Calculations on orthorhombic Rh3Te2 (Cmcm) with r2SCAN yield a density of 10.39 g/cm³, an energy above the convex hull of competing phases of 36 meV/atom, an atomisation energy per atom of 4.45 eV/atom and a density of states at the Fermi energy of 0.62 per eV per atom.

With r2SCAN, we obtain for the (101) surface of tetragonal MgHg4Te5 (I-4m2) a surface energy of 0.23 J m⁻².

With r2SCAN, we obtain for the (212) surface of orthorhombic TaNb12Al3 (Pmmm) a surface energy of 2.31 J m⁻².

With r2SCAN, we obtain for full-Heusler Pd2MnSn a G-modulus of 36 GPa and a Young modulus of 99 GPa.